Crystal & Symmetry & Case & Theory & Remark & Result \\
\hline
monoclinic Nb$_{2}$Pd & C2/m, No. 12 & - & WC & - & density of states within about 0.4 eV of the Fermi level 0.781 states/eV per atom \\
rhombohedral RbIrS$_{2}$ & R3m, No. 160 & on the lattice of CsIrS2 & PET-OMAD-S (machine-learned potential) & without LO-TO splitting & highest zone-center phonon 332 cm⁻¹ \\